Calculated properties

According to r2SCAN, the recoil ejection of F from the surface of Si(111) with a monolayer of F in on-top sites (one per top-layer Si) (kick along the outward normal to the F atom, which has 1 F-Si bond to the surface and is outermost, 1.15 nm² cell at 0 K) has a bond length d_F–Si to the substrate before the impulse of 1.61 angstrom and a q(F) of the kicked atom (Bader partitioning, before recoil) of -0.84 e.